{"compound": "β-WB", "space_group": "Cmcm", "method": "r²SCAN", "remark": "not checked against measurements", "share of the Fermi surface area (open sheets) [%]": 93, "share of the Fermi surface area (closed electron pockets) [%]": 7}
{"compound": "single B dopant replacing a host atom 5.4 Å under the Cu(100) surface", "method": "rev-vdW-DF2", "remark": "this method missed its lab check on pure metals", "substitution energy (B taken from gaseous BH3 minus 3/2 H2, Cu returned to solid Cu) [eV]": 0.72}
{"compound": "amorphous Si3N4 with 4.3 NH2 and 4.3 NH per 100 Å² of surface", "system": "reaction Ru(tmm)(CO)3 → Ru(tmm)(CO)2* + CO (Ru(tmm)(CO)3 = tricarbonyl(trimethylenemethane)ruthenium) at a full inhibitor layer of methanesulfonic acid (bound by MeSO3H + NH2* → CH3SO3* + NH3; 3.4 per nm²), less one molecule per cell,, 1.16 nm² cell", "method": "ωB97M-V//r²SCAN+rVV10", "remark": "not checked against measurements; an unconfirmed saddle; its edge-sharing tetrahedra may be unusually reactive; one patch of a glass that a learned potential made; the slab has a lower form", "transition-state energy (relative to the separated reactants) [eV]": 1.05, "activation barrier (from the adsorbed state) [eV]": 1.76, "shift of the transition-state energy by the inhibitor (inhibited less uninhibited surface, each at its best site) [eV]": 0.20}
{"compound": "gas-phase reaction CrCp2 + HF → CrCpF + CpH", "method": "CCSD(T)//PBE0-D3(BJ)", "remark": "not checked against measurements; a ground state's spin is unsure; the program warned about an electronic state", "reaction enthalpy at 298 K [kJ/mol]": 29.9}
{"compound": "gas-phase reaction AlMe2(OtBu) → AlMe2(OH) + Me2C=CH2", "method": "CCSD(T)//PBE0-D3(BJ)", "remark": "not checked against measurements", "activation enthalpy at 298 K (one step) [kJ/mol]": 260.6}
{"compound": "diamond (carbon)", "system": "F at a substitutional site (FC), neutral, 1 unpaired electron, 1e20 defects/cm³", "method": "PBEsol (partly with r²SCAN force constants) + T-matrix and Boltzmann transport", "remark": "the same calculation in r2SCAN missed its lab check; leaves out scattering by the defect's spin or reorientation; from a small supercell, whose images affect the defect strongly", "lattice thermal conductivity at 200 K [W/(m K)]": 1210, "lattice thermal conductivity at 400 K [W/(m K)]": 502, "lattice thermal conductivity at 600 K [W/(m K)]": 418}
{"compound": "single Ru dopant replacing a host atom 2.2 Å under the Ta(110) surface", "method": "BEEF-vdW on rescaled rev-vdW-DF2 geometries", "remark": "the same calculation in rev-vdW-DF2 missed its lab check on pure metals", "substitution energy (Ru taken from solid Ru, Ta returned to solid Ta) [eV]": -0.83, "segregation energy (from the like site 4.6 Å deep, negative if this site is favored) [eV]": 0.33}
{"compound": "BPSG with an atomic ratio B:P:Si = 3:2:14 (modeled as Si28B6P4O75)", "system": "one Xe atom", "method": "transition-state theory on r²SCAN+rVV10", "remark": "not checked against measurements; the glass is a bond-switching model; uncertain by an order of magnitude or more; a real film may be far more permeable; in some cells a lower path may be missing, or counted from a lower form of the glass", "log10 of the permeability in mol/(m s Pa) (dilute gas, 25 °C, median over 5 cells)": -55.6, "log10 of the permeability in mol/(m s Pa) (dilute gas, 200 °C, median over 5 cells)": -40.4, "log10 of the permeability in mol/(m s Pa) (dilute gas, 400 °C, median over 5 cells)": -32.7, "log10 of the permeability in mol/(m s Pa) (dilute gas, 900 °C, median over 5 cells)": -24.9}
{"compound": "fully oxygen-covered TiN(111), with the O adatoms extending the N sublattice and a third of them carrying H", "system": "C atom (bonded to 3 H and C; one of 3 alike) of intact adsorbed GaEt3, coverage 1.08 per nm²", "method": "r²SCAN ΔSCF on r²SCAN+rVV10 geometries", "remark": "not checked against measurements; an idealized termination", "initial-state part of the C 1s shift (relative to C bonded to 3 H and C in gaseous GaEt3, after adding the adsorbate-free surface's work function) [eV]": -0.59}
{"compound": "pristine Ir(111)", "system": "surface Ir atom (bonded to H and 9 Ir; level with the adsorbate-free surface's top heavy atom; one of 2 alike) beside reacted SiH2Cl2 (split into Cl2Si (on Ir) and 2 × H (on Ir)), coverage 0.98 per nm²", "method": "r²SCAN ΔSCF on r²SCAN+rVV10 geometries", "remark": "its lab check passed, but had no case like this; other products may be lower", "core-level Ir 4f7/2 binding energy (from the Fermi level, calibrated to one measured line) [eV]": 60.37, "core-level Ir 4f7/2 binding-energy shift (relative to the substrate's own line) [eV]": -0.44, "initial-state part of the Ir 4f7/2 shift (relative to the substrate's own line) [eV]": -0.46, "final-state (screening) part of the Ir 4f7/2 shift (relative to the substrate's own line) [eV]": 0.02}
{"compound": "dissociation of SiH3N(C(CH3)(NCH3))(CH3)* into SiH2N(C(CH3)(NCH3))(CH3)* and H* on Ni-terminated δ-Ni2Si(100) (cell axes b < a < c)", "method": "RPBE//rev-vdW-DF2", "remark": "it probably has a faster way to split; the top lies below the separated reactants or products", "activation barrier from the adsorbed reactant [eV]": 0.03, "energy of the transition state relative to the gas-phase reactant [eV]": -1.43}
{"compound": "gas-phase reaction Pt(CH3)2(CO)2 → Pt(CO)2 + C2H6", "method": "transition-state theory on r²SCAN-D4//PBE0-D3(BJ) with Lindemann falloff", "remark": "the same calculation in ωB97M-V missed its lab check on main-group rates", "log10 of the rate constant in s⁻¹ (300 °C, in 100 Pa of N2)": -4.3}